First-principles data

| compound | symmetry | theory | result |
|---|---|---|---|
| Ag5Cr2F12 | C2/m | r²SCAN+U | rms displacement along one axis at 0 K (Ag) 0.048 Å; rms displacement along one axis at 0 K (Cr) 0.043 Å; rms displacement along one axis at 0 K (F) 0.070 Å |
| BaTaF7 | Pa-3 | r2SCAN | rms displacement along one axis at 0 K (Ba) 0.040 Å; rms displacement along one axis at 0 K (Ta) 0.031 Å; rms displacement along one axis at 0 K (F) 0.064 Å |
| LaAcO2Te | I4mm | r2SCAN | rms displacement along one axis at 0 K (La) 0.034 Å; rms displacement along one axis at 0 K (Ac) 0.030 Å; rms displacement along one axis at 0 K (O) 0.058 Å; rms displacement along one axis at 0 K (Te) 0.041 Å |
| Bi2Ge2Te5 | R3m | r²SCAN+rVV10 | rms displacement along one axis at 0 K (Bi) 0.038 Å; rms displacement along one axis at 0 K (Ge) 0.049 Å; rms displacement along one axis at 0 K (Te) 0.041 Å |
| KCr3(SO4)2(OH)6 | R-3m | r²SCAN+U | rms displacement along one axis at 0 K (K) 0.059 Å; rms displacement along one axis at 0 K (Cr) 0.038 Å; rms displacement along one axis at 0 K (H) 0.135 Å; rms displacement along one axis at 0 K (S) 0.041 Å; rms displacement along one axis at 0 K (O) 0.059 Å |
| Mg3HgS4 | Pmn2_1 | r2SCAN | rms displacement along one axis at 0 K (Mg) 0.060 Å; rms displacement along one axis at 0 K (Hg) 0.044 Å; rms displacement along one axis at 0 K (S) 0.054 Å |
| Cd2SeS | P3m1 | r²SCAN+rVV10 | rms displacement along one axis at 0 K (Cd) 0.048 Å; rms displacement along one axis at 0 K (Se) 0.046 Å; rms displacement along one axis at 0 K (S) 0.054 Å |
| InWO2 | C2/m | r²SCAN+U | rms displacement along one axis at 0 K (In) 0.044 Å; rms displacement along one axis at 0 K (W) 0.030 Å; rms displacement along one axis at 0 K (O) 0.055 Å |
| AgCu2PS4 | I-42m | r2SCAN | rms displacement along one axis at 0 K (Ag) 0.053 Å; rms displacement along one axis at 0 K (Cu) 0.055 Å; rms displacement along one axis at 0 K (P) 0.046 Å; rms displacement along one axis at 0 K (S) 0.051 Å |
| NiIr2F9 | P321 | r²SCAN+U | rms displacement along one axis at 0 K (Ni) 0.044 Å; rms displacement along one axis at 0 K (Ir) 0.028 Å; rms displacement along one axis at 0 K (F) 0.063 Å |
| cobalt hydroxybromide | C2/m | r²SCAN+U | rms displacement along one axis at 0 K (Co) 0.045 Å; rms displacement along one axis at 0 K (O) 0.060 Å; rms displacement along one axis at 0 K (H) 0.138 Å; rms displacement along one axis at 0 K (Br) 0.047 Å |
| TiMnCoSn | F-43m | r2SCAN | rms displacement along one axis at 0 K (Ti) 0.047 Å; rms displacement along one axis at 0 K (Mn) 0.048 Å; rms displacement along one axis at 0 K (Co) 0.051 Å; rms displacement along one axis at 0 K (Sn) 0.039 Å |
| tetrachlorotitanium | P2_1/c | r²SCAN+rVV10 | rms displacement along one axis at 0 K (Ti) 0.056 Å; rms displacement along one axis at 0 K (Cl) 0.075 Å |
| YbMgNiH4 | P2_13 | r2SCAN | rms displacement along one axis at 0 K (Yb) 0.045 Å; rms displacement along one axis at 0 K (Mg) 0.056 Å; rms displacement along one axis at 0 K (Ni) 0.045 Å; rms displacement along one axis at 0 K (H) 0.143 Å |
| CaZnNiF6 | P4_2nm | r²SCAN+U | rms displacement along one axis at 0 K (Ca) 0.049 Å; rms displacement along one axis at 0 K (Zn) 0.043 Å; rms displacement along one axis at 0 K (Ni) 0.041 Å; rms displacement along one axis at 0 K (F) 0.065 Å |
| CaGd2O4 | Pnma | r2SCAN | rms displacement along one axis at 0 K (Ca) 0.052 Å; rms displacement along one axis at 0 K (Gd) 0.031 Å; rms displacement along one axis at 0 K (O) 0.059 Å |
| potassium hexahydroxostannate(IV) | R-3 | r2SCAN | rms displacement along one axis at 0 K (K) 0.062 Å; rms displacement along one axis at 0 K (Sn) 0.037 Å; rms displacement along one axis at 0 K (O) 0.067 Å; rms displacement along one axis at 0 K (H) 0.130 Å |
| HfGe | Fm-3m | r2SCAN | rms displacement along one axis at 0 K (Hf) 0.031 Å; rms displacement along one axis at 0 K (Ge) 0.037 Å |
| CrRhGeO6 | P42nm | r²SCAN+U | rms displacement along one axis at 0 K (Cr) 0.034 Å; rms displacement along one axis at 0 K (Rh) 0.027 Å; rms displacement along one axis at 0 K (Ge) 0.033 Å; rms displacement along one axis at 0 K (O) 0.050 Å |
| Li3NbO4 | P2/c | r2SCAN | rms displacement along one axis at 0 K (Li) 0.090 Å; rms displacement along one axis at 0 K (Nb) 0.034 Å; rms displacement along one axis at 0 K (O) 0.055 Å |
| NdNi2Al3 | P6/mmm | r2SCAN | rms displacement along one axis at 0 K (Nd) 0.033 Å; rms displacement along one axis at 0 K (Ni) 0.047 Å; rms displacement along one axis at 0 K (Al) 0.050 Å |
| SrSc3(BO3)4 | R32 | r2SCAN | rms displacement along one axis at 0 K (Sr) 0.044 Å; rms displacement along one axis at 0 K (Sc) 0.044 Å; rms displacement along one axis at 0 K (B) 0.054 Å; rms displacement along one axis at 0 K (O) 0.060 Å |
| NaLuSiO4 | Pnma | r2SCAN | rms displacement along one axis at 0 K (Na) 0.062 Å; rms displacement along one axis at 0 K (Lu) 0.029 Å; rms displacement along one axis at 0 K (Si) 0.040 Å; rms displacement along one axis at 0 K (O) 0.055 Å |
| C15 HfMo2 | - | r2SCAN | rms displacement along one axis at 0 K (Hf) 0.030 Å; rms displacement along one axis at 0 K (Mo) 0.032 Å |